Simulation summary

monoclinic Ge3Pb2Sn3 (C2, monoclinic)
functional: SevenNet-l3i5 (machine-learned potential)
formation energy: 0.12 eV per atom

trigonal Al4In2P5Sb (P3m1, trigonal), neutral copper interstitial defect, simulation box of 36 atoms
functional: hybrid DFT (HSE06)
remark: doubtful
calculated HOMO-LUMO energy gap ΔEHL: 0.147 eV
net spin magnetization integrated over the cell: 1 μB

monoclinic GaGe2Si13W8 (Cm, monoclinic), intermediate pair
functional: optB88-vdW
remark: doubtful: it includes the strain energy of another functional's geometry
defect–defect interaction energy (negative if attractive): 0.219 eV

tetragonal Ba2Bi3Ca4F2 (I4/mmm, tetragonal), neutral bismuth vacancy (8-fold site), 33-atom host supercell, chemical potentials taken from the elemental phases
functional: DFT (PBEsol)
E_f: 3.70 eV

monoclinic Ge7Si2Sn3 (Cm, monoclinic)
functional: MS2
remark: doubtful: the average over energy may be far from the value at the Fermi level itself, and can even change the other way
electronic DOS in a window of about ±0.4 eV centered on the Fermi energy: 0.035 states/eV per atom

orthorhombic Au6La5Sr(100) (Cmmm, orthorhombic), 7.9 Å slab
functional: DFT (r2SCAN)
calculated band gap: 0.00 eV

Zr2Ni7 (C2/m), (001) surface, 11.9 Å film
functional: DFT (r2SCAN)
electronic DOS in a window of about ±0.2 eV centered on the Fermi energy: 1.026 states/eV per atom

hexagonal C4MoW3 (P-6m2, hexagonal)
functional: PET-OMAD-S (machine-learned potential)
V/N: 10.3 Å³/atom

tetragonal Ag2La4O(100) (I4/mmm, tetragonal), 12.4 Å slab
functional: DFT (PBEsol)
electronic DOS in a window of about ±0.2 eV centered on the Fermi energy: 1.152 states/eV per atom

tetragonal Cd4MgSe5 (I-4, tetragonal), antimony at the selenium position (next to 4 Cd), site fraction 1/15
functional: PBEsol+SOC
remark: doubtful: the moment doesn't fit the electron count, so bands are partly filled on this k-mesh
net spin magnetization integrated over the cell: 0.638 μB
maximum local spin moment: 0.125 μB
maximum magnitude of the site-projected orbital moment: 0.014 μB

orthorhombic CaO4V2 (Cmcm, orthorhombic), nickel at the vanadium position, site fraction 1/12
functional: r²SCAN+rVV10
energy of substitution: 2.56 eV

monoclinic CaLa4MgSe6 (P2/m, monoclinic)
functional: DFT (PBEsol)
V/N: 25.9 Å³/atom